First-principles data

reaction AlCpI* → Al(Cp)* + I* on Al/Rh-terminated RhAl(110) by harmonic transition-state theory on r2SCAN+rVV10//rev-vdW-DF2 (remark: the same calculation in rev-vdW-DF2 missed its lab check on barriers; an adsorbate's ring lies on the surface, and has nearly left its metal; the barrier may be far too high, as the path may not begin at the reactant's lowest pose) → log10(k$_{1}$/s⁻¹), forward step, T = 200 °C 7.0, log10(k$_{1}$/s⁻¹), forward step, T = 300 °C 8.3, log10(k$_{1}$/s⁻¹), forward step, T = 400 °C 9.1
reaction Rh(MeCp)(chd)* + O* → Rh(cyclo[CH2CHCHCHCHCH])(MeCp)* + OH* on Rh(100), chd: 1,3-cyclohexadiene by harmonic transition-state theory on RPBE//rev-vdW-DF2 (remark: an adsorbed state has a lower form, perhaps behind a barrier; a lower minimum lies just before the saddle) → base-10 logarithm of the per-site forward rate constant in s⁻¹ at 200 °C and unit coverages 12.8, base-10 logarithm of the per-site forward rate constant in s⁻¹ at 300 °C and unit coverages 12.7, base-10 logarithm of the per-site forward rate constant in s⁻¹ at 400 °C and unit coverages 12.7
reaction Al(iPr-amd)Cl* → AlCl* + iPr-amd* on Al/Cu-terminated θ-CuAl2(101), iPr-amd: N,N'-diisopropylacetamidinate by harmonic transition-state theory on rev-vdW-DF2 (remark: this method missed its lab check on barriers) → log10(k$_{1}$/s⁻¹), forward step, T = 200 °C -1.7, log10(k$_{1}$/s⁻¹), forward step, T = 300 °C 0.8, log10(k$_{1}$/s⁻¹), forward step, T = 400 °C 2.6, log10 of the reverse reaction rate per site in s⁻¹ at unit coverages and 300 °C 3.3
reaction Ir(C2H4)2(acac)* → Ir(C2H4)2* + acac* on Ir(111) precovered with 5.6 CO per nm², 1.61 nm² cell, acac: acetylacetonate by harmonic transition-state theory on optB88-vdW//rev-vdW-DF2 (remark: the same calculation in rev-vdW-DF2 missed its lab check on clean surfaces' barriers; DFT didn't follow the whole path; may be too fast, as any rise to the separated fragments isn't counted) → log10(k$_{1}$/s⁻¹), forward step, T = 200 °C 6.1, log10(k$_{1}$/s⁻¹), forward step, T = 300 °C 7.3, log10(k$_{1}$/s⁻¹), forward step, T = 400 °C 8.2, log10(reaction probability per collision from the gas) at 300 °C, site blocking by the layer ignored 0.0
Cl atom transfer from adsorbed AlH$_{3}$Cl to the Al-terminated NiAl(100) surface, leaving AlH$_{3}$* by harmonic transition-state theory on r2SCAN+rVV10//rev-vdW-DF2 (remark: the same calculation in rev-vdW-DF2 missed its lab check on barriers) → log10(k$_{1}$/s⁻¹), forward step, T = 200 °C 8.6, log10(k$_{1}$/s⁻¹), forward step, T = 300 °C 9.3, log10(k$_{1}$/s⁻¹), forward step, T = 400 °C 9.8, log10 of the reverse reaction rate per site in s⁻¹ at unit coverages and 300 °C 8.1
decomposition of chemisorbed or physisorbed CH$_{2}$CC to surface-bound CHCC and H on Al/Ru-terminated RuAl(110) by harmonic transition-state theory on RPBE//rev-vdW-DF2 → log10(k$_{1}$/s⁻¹), forward step, T = 200 °C 8.0, log10(k$_{1}$/s⁻¹), forward step, T = 300 °C 8.9, log10(k$_{1}$/s⁻¹), forward step, T = 400 °C 9.4, log10 of the reverse reaction rate per site in s⁻¹ at unit coverages and 300 °C 7.4
the reaction N2H4* → NH2NH* + H* on Mo(110) precovered with 5.3 Cl per nm², 1.12 nm² cell by harmonic transition-state theory on RPBE//rev-vdW-DF2 (remark: the layer rearranges into a higher form than its reference, and a lower one may exist) → log10(k$_{1}$/s⁻¹), forward step, T = 200 °C 6.9, log10(k$_{1}$/s⁻¹), forward step, T = 300 °C 8.0, log10(k$_{1}$/s⁻¹), forward step, T = 400 °C 8.8, log10 of the reverse reaction rate per site in s⁻¹ at unit coverages and 300 °C 0.0
splitting of SiHCH$_{3}$* into CH$_{3}$* and SiH* on the (010) face of NiSi terminated by nickel and silicon (b the shortest axis, c the longest) by harmonic transition-state theory on RPBE//rev-vdW-DF2 → log10(k$_{1}$/s⁻¹), forward step, T = 200 °C 1.5, log10(k$_{1}$/s⁻¹), forward step, T = 300 °C 3.4, log10(k$_{1}$/s⁻¹), forward step, T = 400 °C 4.7, log10 of the reverse reaction rate per site in s⁻¹ at unit coverages and 300 °C 3.9
the reaction N2H4* → 2 NH2* on Ru(0001) precovered with 1.3 dmpd per nm², 1.59 nm² cell, dmpd: 2,4-dimethylpentadienyl by harmonic transition-state theory on r2SCAN+rVV10//rev-vdW-DF2 (remark: the same calculation in rev-vdW-DF2 missed its lab check on clean surfaces' barriers) → log10(k$_{1}$/s⁻¹), forward step, T = 200 °C 10.1, log10(k$_{1}$/s⁻¹), forward step, T = 300 °C 10.7, log10(k$_{1}$/s⁻¹), forward step, T = 400 °C 11.1, log10 of the reverse reaction rate per site in s⁻¹ at unit coverages and 300 °C -6.5
dissociation of adsorbed cyclo[C(CH$_{2}$CH$_{3}$)(SiH)CHCHCHCH] into cyclo[C(CH$_{2}$CH$_{3}$)(Si)CHCHCHCH]* and H* on Co/Si-terminated CoSi$_{2}$(110) by harmonic transition-state theory on optB88-vdW//rev-vdW-DF2 (remark: the same calculation in rev-vdW-DF2 missed its lab check on barriers) → log10(k$_{1}$/s⁻¹), forward step, T = 200 °C 8.2, log10(k$_{1}$/s⁻¹), forward step, T = 300 °C 9.4, log10(k$_{1}$/s⁻¹), forward step, T = 400 °C 10.3, log10 of the reverse reaction rate per site in s⁻¹ at unit coverages and 300 °C 9.1
reaction Ta(NH3)(Cp)* → Ta(NH2)(Cp)* + H* on N-terminated ε-TaN(10-11) by harmonic transition-state theory on optB88-vdW//rev-vdW-DF2 (remark: the same calculation in rev-vdW-DF2 missed its lab check on barriers; the barrier may be far too high, as the path may not begin at the reactant's lowest pose) → log10(k$_{1}$/s⁻¹), forward step, T = 200 °C 7.6, log10(k$_{1}$/s⁻¹), forward step, T = 300 °C 8.8, log10(k$_{1}$/s⁻¹), forward step, T = 400 °C 9.6, log10 of the reverse reaction rate per site in s⁻¹ at unit coverages and 300 °C -6.0
SiCl$_{3}$–H bond-breaking step SiHCl$_{3}$* → SiCl$_{3}$* + H* on Si-terminated Mo$_{3}$Si(110) with 3.7 N(CH$_{3}$)$_{2}$ nm⁻² preadsorbed, 1.35 nm² cell by harmonic transition-state theory on r2SCAN+rVV10//rev-vdW-DF2 (remark: the same calculation in rev-vdW-DF2 missed its lab check on clean surfaces' barriers; the layer rearranges into a higher form than its reference, and a lower one may exist; the search may have missed a lower arrangement of the layer; may be too fast, as any rise to the separated fragments isn't counted) → log10(k$_{1}$/s⁻¹), forward step, T = 200 °C 6.6, log10(k$_{1}$/s⁻¹), forward step, T = 300 °C 7.5, log10(k$_{1}$/s⁻¹), forward step, T = 400 °C 8.2